Within r²SCAN, CrNaCs2H6 (space group P-3m1) is found to have a mean Bader basin volume (Cs) of 42.0 Å³, a mean Bader basin volume (Na) of 10.1 Å³, a mean Bader basin volume (Cr) of 11.2 Å³ and a mean Bader basin volume (H) of 14.6 Å³. Within r²SCAN, Pd2BaGeSb (space group P4/nmm) is found to have a mean Bader basin volume (Ba) of 25.1 Å³, a mean Bader basin volume (Pd) of 21.7 Å³, a mean Bader basin volume (Ge) of 19.7 Å³ and a mean Bader basin volume (Sb) of 25.9 Å³.